crystal  theory  remark  work of separation [J/m²]
Fm-3m Pt(110) on Amm2 La4O4Se3(100)  r²SCAN+rVV10  this method failed a lab check: work of separation  1.39
film of ScAl₃(100) on BeO(112̄0)  r²SCAN+rVV10  this method failed a lab check: work of separation  0.561